With transition-state theory on HSE06-D3(BJ)//r²SCAN+rVV10 (no better than guessing on published processes), we obtain for the initial uptake of Si3H8 with no inhibitor on bare Si0.5Ge0.5(100), with buckled dimers (p(2×2)) versus amorphous SiO2 with 4.1 OH per nm² (precursor partial pressure 10 Pa) (remark: r2SCAN+rVV10 missed its lab check on sticking probabilities; first steps on ideal surfaces, not a film's selectivity; one patch of a glass that a learned potential made; the slab has a lower form; this approach missed its lab check on selectivity) a log10 of the uptake rate on bare SiGe over that on SiO2 (400 °C) of 11.2 and a log10 of the uptake rate on bare SiGe over that on SiO2 (500 °C) of 9.7.